Relaxed structures from a DFT study of cleavage through a sheet of Ru on Cu sites in the (111) plane of Cu (Fm-3m); 9.04 Ru per nm² or 1 per 2 primitive cells of the plane, neutral cell, cut between atomic planes 2.06 Å apart

They can include metastable forms, forms that only their symmetry keeps from distorting, and reference structures, such as a clean host or a free molecule. Many lattices were held, and may come from another functional. Learned potentials proposed many of the starting structures, and made any amorphous part.

A slab (13 Cu and 1 Ru atoms), relaxed in r2SCAN with the first 2 atoms held:
14
Lattice="2.5267 0 0 0 4.3764 0 0 0 24.9" pbc="T T F"
Cu 1.264 0.729 12.439
Cu 0 2.918 12.439
Cu 1.264 0.732 6.296
Cu 0 2.918 6.295
Cu 0 1.46 8.338
Cu 1.264 3.649 8.339
Cu 0 0.003 10.387
Cu 1.264 2.19 10.386
Cu 0 1.465 14.498
Cu 1.264 3.644 14.499
Cu 0 4.371 16.548
Cu 1.264 2.195 16.572
Ru 1.264 0.714 18.674
Cu 0 2.907 18.704

A periodic cell of the crystal with a sheet of the guest (13 Cu and 1 Ru atoms), relaxed in r2SCAN with its height free:
14
Lattice="2.5267 0 0 0 4.3764 0 -1.2634 0.7294 14.626" pbc="T T T"
Cu 1.263 0.705 1.118
Cu 0 2.877 1.104
Cu 0 1.447 3.176
Cu 1.263 3.627 3.174
Cu 1.263 2.184 5.242
Cu 0 4.373 5.236
Cu 1.263 0.732 7.301
Cu 0 2.922 7.295
Cu 0 1.479 9.363
Cu 1.263 3.658 9.361
Cu 1.263 2.229 11.433
Cu 0 4.4 11.418
Ru 1.263 0.729 13.581
Cu 0 2.918 13.581
